Computed values

Within HSE06 + transition-state theory with a kT/h prefactor, a Si dangling bond (backed by three Si, a centre of the Pb family) near the interface of interface between SiO2 and Si(001) in model 3 (0.9 Å into the Si from interface 1, total charge 0, reaction: Si-H + HF → Si-F + H2) (remark: one path at one site in one model; the products have a lower arrangement; not checked against measurements) is found to have a decadic logarithm of the ZPVE-corrected rate constant of the reverse reaction in s⁻¹ at 125 °C of -11.3 and a decadic logarithm of the ZPVE-corrected rate constant of the reverse reaction in s⁻¹ at 400 °C of -1.2.